Simulation summary

Formula & Space group & System & Method & Remark & Result & experiment \\
\hline
cubic palladium diselenide & - & oxygen dopant on a selenium site, 1 of 16 replaced & r²SCAN & - & energy of substitution 0.1 eV & - \\
ordered CaMg$_{1.5}$Zn$_{0.5}$ (10$\bar{1}$0) & P6$_3$/mmc, hexagonal & slab thickness = 5.3 Å & r²SCAN & - & near-Fermi-level density of states (DOS, window half-width ≈ 0.2 eV) 0.803 states/eV per atom & - \\
In$_6$Ga$_2$Bi (010) & C2/m, monoclinic & slab thickness = 4.7 Å & HSE06 & doubtful & near-Fermi-level density of states (DOS, window half-width ≈ 0.2 eV) 0.294 states/eV per atom & - \\
Ti$_7$Rh (100) & Immm, orthorhombic & slab thickness = 7.7 Å & LDA & doubtful: it includes the strain energy of another functional's geometry & surface energy per unit area 2.4 J m⁻² & - \\
Nb2WAlC2 & P63mc & Sn substituting for Al, 1 in 8 & r²SCAN & - & length of lattice vector a 3.089 Å; lattice parameter c 19.05 Å; average nearest-neighbor distance at the 12-coordinate dopant site 2.987 Å; volumetric strain based on volume per atom 0.739 % & - \\
MnFe$_4$Ni$_5$ & P4/m, tetragonal & - & GGA-PBEsol & - & near-Fermi-level density of states (DOS, window half-width ≈ 0.2 eV) 0.941 states/eV per atom; spin polarisation near the Fermi level 10.79 %; Hill shear modulus 99.75 GPa; Hill Young's modulus E$_H$ 252.6 GPa; stiffness matrix element C11 271.9 GPa; stiffness matrix element C12 102.3 GPa & - \\
Bi$_2$Ge$_3$O$_9$ & P6$_3$/m, hexagonal & selenium dopant on a germanium site, 1 of 6 replaced & HSE06 & - & length of lattice vector a 7.214 Å; lattice parameter c 9.959 Å; average nearest-neighbor distance at the 4-coordinate dopant site 1.975 Å; volumetric strain based on volume per atom 1.258 % & - \\
ordered Ga$_{0.4}$Al$_{0.6}$P (100) & C2, monoclinic & slab thickness = 12.9 Å & HSE06 & - & electron affinity 4.4 eV & - \\
macedonite (lead(II) titanate) & - & lithium dopant on a titanium site, 1 of 6 replaced & HSE06 & - & energy of substitution 8.8 eV & - \\
Ca$_6$Pt$_5$Ag & - & film, in (010) orientation,, ~7 Å thick ({110} of the parent cubic lattice), outermost Ca replaced by Mg & GGA-PBEsol & doubtful & near-Fermi-level density of states (DOS, window half-width ≈ 0.2 eV) 0.385 states/eV per atom & - \\
1T-titanium disulphide & P$\bar{3}$m1, trigonal & rhenium dopant on a titanium site, 1 of 9 replaced & PET-MAD-S 1.6 (machine-learned potential) & doubtful: it includes the strain energy of another functional's geometry & energy of substitution 3.9 eV & - \\
Ti$_2$CrIr & Fm$\bar{3}$m, cubic & - & mBEEF & - & total magnetic moment per atom 0.2 μB per atom & - \\
TaMo$_3$W$_4$B$_4$ & Amm2, orthorhombic & - & r²SCAN & doubtful: the cell and its end members may not have kept one structure & mixing enthalpy with respect to P4/mbm TaWB and P4/mbm MoWB -3.896 meV atom⁻¹ & - \\
RuCo$_2$Ni (11$\bar{2}$0) & R3m, rhombohedral & slab thickness = 7.6 Å & r²SCAN & doubtful & vacuum work function 4.3 eV & - \\
Rh$_8$FeCo & Cmmm, orthorhombic & - & GGA-PBEsol & - & near-Fermi-level density of states (DOS, window half-width ≈ 0.4 eV) 1.341 states/eV per atom; spin polarisation near the Fermi level 1.98 %; highest spin moment of any atom 2.556 μ_B; mixing enthalpy with respect to I4/mmm Rh$_4$Co and I4/mmm Rh$_4$Fe -7.116 meV atom⁻¹ & - \\
Ir$_2$CuPd & F222, orthorhombic & - & PET-OMat-S (machine-learned potential) & - & Θ$_D$ (elastic) 340.4 K & - \\
NbMoN (100) & P4/nmm, tetragonal & slab thickness = 6.1 Å & HSE06 & - & vacuum work function 3.6 eV & - \\
Cs2BaSn2S4 & C2/m & - & GGA-PBEsol & - & directionally averaged hole effective mass (harmonic mean) 0.571 mₑ; Hill shear modulus 8.98 GPa; Hill Young's modulus E$_H$ 23.72 GPa; VRH Poisson's ratio 0.321; polycrystalline longitudinal sound velocity 2.784 km s⁻¹ & - \\
FeGa & R-3m & Os substituting for Fe (site 2 of 3), 1 in 13 & HSE12s & doubtful: the run may have ended in a false, metastable or unconverged electronic or spin state & near-Fermi-level density of states (DOS, window half-width ≈ 0.4 eV) 0.274 states/eV per atom; spin polarisation near the Fermi level -30.04 %; net spin magnetisation per cell 32.24 μ_B; highest spin moment of any atom 3.148 μ_B & - \\
mercury(II) selenide (HgSe) & Pnma, orthorhombic & 2D sheet, number of layers: 3 & HISS & - & electron affinity 4.4 eV & - \\
InP & P42/mnm & (001) surface, 14.6 Å film & HSE06 & - & electron affinity 4.1 eV & InP (F-43m): electron affinity = 4.4 eV (approximate value) \\
AgCuIn4 & Cccm & neutral In-on-Ag antisite, 36-atom cell & r²SCAN & - & near-Fermi-level density of states (DOS, window half-width ≈ 0.4 eV) 0.349 states/eV per atom & - \\
CuInSn (101) & P4$_2$/mmc, tetragonal & slab thickness = 10.9 Å & HSE06 & - & theoretical bandgap energy 0.0 eV & - \\
Ni$_6$InSb & P4/mmm, tetragonal & neutral nickel vacancy (next to 8 Ni and 4 Sb), 32-atom cell, μ$_i$ = μ$_i$(pure element) & OFR2 & doubtful: it includes the strain energy of another functional's geometry & formation energy 0.8 eV & - \\